Computed values

Formula & Symmetry & Functional & Result \\
\hline
In$_{2}$SiSeS$_{2}$ & C2/m & r2SCAN+rVV10 & Si–S nearest-neighbor distance 2.10 Å; Si–Se nearest-neighbor distance 2.25 Å; In–S nearest-neighbor distance 2.89 Å; In–Se nearest-neighbor distance 3.05 Å \\
PbCdSnBr$_{6}$ & P4$_{2}$nm & r2SCAN+rVV10 & Cd–Br nearest-neighbor distance 2.77 Å; Sn–Br nearest-neighbor distance 2.95 Å; Pb–Br nearest-neighbor distance 3.00 Å \\
Na$_{2}$Pb$_{3}$ThTe$_{6}$ & C2/m & r2SCAN+rVV10 & Th–Te nearest-neighbor distance 3.13 Å; Pb–Te nearest-neighbor distance 3.19 Å; Na–Te nearest-neighbor distance 3.22 Å \\
Dy$_{3}$Rh$_{3}$Ga$_{8}$ & Immm & r²SCAN & Rh–Ga nearest-neighbor distance 2.53 Å; Dy–Rh nearest-neighbor distance 2.95 Å; Dy–Ga nearest-neighbor distance 3.02 Å \\
Cs$_{2}$RbCoCl$_{6}$ & Fm$\bar{3}$m & r2SCAN+U+rVV10 & Co–Cl nearest-neighbor distance 2.26 Å; Rb–Cl nearest-neighbor distance 3.03 Å; Cs–Cl nearest-neighbor distance 3.76 Å \\
Eu$_{3}$BiV$_{4}$O$_{16}$ & C222 & r²SCAN & V–O nearest-neighbor distance 1.71 Å; Eu–O nearest-neighbor distance 2.36 Å; Bi–O nearest-neighbor distance 2.39 Å \\
GaAl14Ge & Amm2 & r²SCAN & Al–Ge nearest-neighbor distance 2.80 Å; minimum Al–Al interatomic distance 2.82 Å; Ga–Al nearest-neighbor distance 2.82 Å \\
URa$_{2}$F$_{8}$ & #12 & r2SCAN+U & U–F nearest-neighbor distance 2.18 Å; minimum F–F interatomic distance 2.45 Å; Ra–F nearest-neighbor distance 2.71 Å \\